| compound | system | method | remark | log10 of the uptake rate on Mo(110) over that on bare HfO2 (250 °C) | log10 of the uptake rate on Mo(110) over that on bare HfO2 (400 °C) | log10 of the uptake rate on Mo(110) over that on bare HfO2 (550 °C) |
|---|---|---|---|---|---|---|
| bare Mo(110) versus bare amorphous HfO2 | initial uptake of MoCl5 after the inhibitor (dimethylamino)trimethylsilane (100 Pa; a layer with a one-molecule gap in each cell wherever it stays, which leaves bare HfO2 with none), precursor at 10 Pa | transition-state theory on rev-vdW-DF2//r2SCAN+rVV10 (no better than guessing on published processes) | this method missed its lab check on sticking probabilities; first steps on ideal surfaces, not a film's selectivity; one patch of a glass that a learned potential made; this approach missed its lab check on selectivity; uptake on Mo(110) may be too high; uptake on bare HfO2 may be too high | 0.0 | 0.0 | 0.0 |